Crystal  Space group  Case  Method  Mean distance to the closest neighbouring atom [Å]  Average of the 4 shortest interatomic distances from the Mg site [Å]
Cu2MgSnSTe3  Cm  on the lattice of Cu2CdSnSTe3  r²SCAN  2.470  2.732